Cd3Zn3S2Se4 (P3m1)
functional: PBEsol
hole effective mass mh* harmonically averaged over directions: 0.261 m_0
isotropic shear modulus μ (Hill approximation): 20.60 GPa
polycrystalline Young's modulus (Hill): 55.42 GPa
single-crystal elastic constant C11: 85.12 GPa
single-crystal elastic constant C12: 46.05 GPa